DFT results

Task: estimate the PBEsol result for AlNbO4 (space group Imm2) (+1% biaxial strain in the (001) plane).
Answer: volume 16.9 Å³ per atom

Task: estimate the LDA result for tetragonal Se2SnZn (space group No. 140).
Answer: density of states within about 0.4 eV of the Fermi level 0.414 states/eV per atom

Task: estimate the optB86b-vdW result for orthorhombic Cd2Cl6Hg (space group No. 71).
Answer: mean electron mass 0.34 electron masses

Q: What does Stillinger-Weber (force field) give for 4H-ZnS (space group P63mc) (+4.5% shear strain between [11-20] and [1-100])?
A: The energy relative to the unstrained cell is 3.015 meV/atom and the shear stress is 1.207 GPa.

Q: What does PET-OMat-S (machine-learned potential) give for CsNa3S2 (space group C2/m) (on the lattice of CsAg3S2) (remark: without LO-TO splitting)?
A: The top optical phonon is 305 cm⁻¹.

Task: estimate the PET-OMat-S (machine-learned potential) result for tetragonal Cd7Pb (space group No. 123).
Answer: elastic constant C44 3.19 GPa, Poisson's ratio (Hill average) 0.450, longitudinal speed of sound in a polycrystal 2.200 km/s, transverse speed of sound in a polycrystal 0.662 km/s and elastic Debye temperature 77.52 K

Task: estimate the PBEsol result for rhombohedral zinc(II) carbonate (ZnCO3) (space group No. 167) (keeping the CdCO3 lattice).
Answer: mean electron mass 0.54 electron masses

Q: What does WC give for HfSnO4 (space group Cmmm)?
A: The volume is 12.4 Å³ per atom.

Task: estimate the GFN1-xTB (tight binding) result for trigonal Mo3NbS7Se (space group No. 156) (remark: doubtful: it relaxed to a cell whose proportions differ from the given one's by over 8%).
Answer: volume 17.6 Å³ per atom

Q: What does MACE-MPA-0 (machine-learned potential) give for monoclinic In2N4ScY (space group No. 8) (+1.5% [001]/[010] shear strain)?
A: The energy relative to the unstrained cell is 0.875 meV/atom and the shear stress is 1.430 GPa.

Task: estimate the PBEsol result for CsPt2Te3 (space group R-3m).
Answer: mean electron mass 0.26 electron masses

Task: estimate the MACE-MPA-0+D3(BJ) (machine-learned potential) result for monoclinic GeHf2O6 (space group No. 5).
Answer: energy of formation -2.88 eV per atom